Al1 Ge1 Sc1 (P4/nmm), neutral Sc self-interstitial (Sc_i), simulation box of 24 atoms by r2SCAN → density of states within about 0.4 eV of the Fermi level 0.498 states/eV per atom
Sc2TiRu3Si3 (Cm), Sb substituting for Si (next to 3 Ru, 4 Sc and 2 Ti), 1 in 9 by PBEsol (remark: doubtful: it relaxed to a cell whose proportions differ from the given one's by over 8%) → density of states within about 0.4 eV of the Fermi level 0.440 states/eV per atom